Simulation summary

* PtAl4Ge(1 0 1) surface in P4/mmm, 3.4 Å slab: r2SCAN D(E) averaged from about 0.2 eV below to about 0.2 eV above E_F 0.258 states/eV per atom
* Hf5MoFe4 in P4/mmm: HSE06 D(E) averaged from about 0.2 eV below to about 0.2 eV above E_F 0.357 states/eV per atom
* L12-ordered Au3Cu(3 1 1) surface, 7.2 Å slab: mTASK D(E) averaged from about 0.2 eV below to about 0.2 eV above E_F 0.247 states/eV per atom
* BaMg3(0001) surface in P63/mmc, 8.0 Å slab: r2SCAN+rVV10 D(E) averaged from about 0.2 eV below to about 0.2 eV above E_F 0.945 states/eV per atom
* Te in Pm-3m, (311) surface, 9.5 Å film: MS2 (remark: doubtful) D(E) averaged from about 0.2 eV below to about 0.2 eV above E_F 0.395 states/eV per atom
* Ir2CoZn(1 0 0) surface in I-4m2, 7.4 Å slab: r2SCAN D(E) averaged from about 0.2 eV below to about 0.2 eV above E_F 0.831 states/eV per atom, spin polarization near the Fermi level -8.35 %, maximum atom-resolved spin moment 1.955 μ_B
* Sc5Si3(1 0 1) surface in I4/mcm, 4.8 Å slab: HSE06 D(E) averaged from about 0.2 eV below to about 0.2 eV above E_F 0.746 states/eV per atom
* Fe2Pd8Al in C2/m, (100) surface, 19.8 Å film: HSE06 D(E) averaged from about 0.2 eV below to about 0.2 eV above E_F 0.274 states/eV per atom, spin polarization near the Fermi level -22.27 %, maximum atom-resolved spin moment 3.787 μ_B